In4AsP2Sb in P-42m, #111 was studied in DFT-PBEsol, where its K0 equals 56 GPa.